Calculated properties

We ran GGA-PBEsol on GeSiCSn in R3m and found that its density of states within about 0.2 eV of the Fermi level is 0.231 states/eV per atom. When VW<sub>3</sub> in Cmmm ((001) plane strained biaxially by +0.5%) is calculated with GGA-PBE, the density of states within about 0.2 eV of the Fermi level is 0.493 states/eV per atom, the energy relative to the unstrained cell is 1.247 meV/atom and the mean in-plane stress, positive in tension is 2.376 GPa. We ran rev-vdW-DF2 on cobalt thiophosphate in C2/m and found that its density of states within about 0.2 eV of the Fermi level is 0.412 states/eV per atom. We ran GGA-PBE on PdNiSi2 in Pmn21 (+2% uniaxial strain along [001]) and found that its density of states within about 0.2 eV of the Fermi level is 0.262 states/eV per atom, its energy relative to the unstrained cell is 2.304 meV/atom and its uniaxial stress, positive in tension is 2.524 GPa. When CoPt<sub>2</sub>NiSi<sub>4</sub> in Pm (P = 6 GPa) is calculated with DFT-LDA, the density of states within about 0.2 eV of the Fermi level is 0.283 states/eV per atom. When Ti<sub>4</sub>W<sub>2</sub>AlSn in R-3m is calculated with GGA-PBEsol, the density of states within about 0.2 eV of the Fermi level is 0.496 states/eV per atom. We ran DFT-LDA on L12 Ni<sub>3</sub>Mn and found that its density of states within about 0.2 eV of the Fermi level is 1.083 states/eV per atom, its mean Fermi velocity is 2.288 10⁵ m/s, its spin polarisation near the Fermi level is 9.80 % and its largest spin moment on one atom is 3.205 μB. In experiments on Ni3Mn (Pm-3m), the ordered moment is 3.2 μB (for Mn, ordered alloy). When RhIrO4 in Cmmm is calculated with r²SCAN, the density of states within about 0.2 eV of the Fermi level is 0.531 states/eV per atom. We ran AM05 on PtNi<sub>3</sub>Ge<sub>4</sub> in Pm and found that its density of states within about 0.2 eV of the Fermi level is 0.311 states/eV per atom. When Zr<sub>2</sub>Si<sub>3</sub>C<sub>3</sub>Sn<sub>2</sub> in R3m is calculated with r²SCAN, the density of states within about 0.2 eV of the Fermi level is 0.444 states/eV per atom. When PbReS<sub>2</sub>Se<sub>2</sub> in P3m1 (P = 6 GPa) is calculated with GGA-PBEsol, the density of states within about 0.2 eV of the Fermi level is 0.873 states/eV per atom. We ran PBE+rVV10L on a nanosheet of iron thiogallate (+0.75% in-plane biaxial strain) and found that its density of states within about 0.2 eV of the Fermi level is 0.576 states/eV per atom, its spin polarisation near the Fermi level is -50.99 % and its largest spin moment on one atom is 3.293 μB.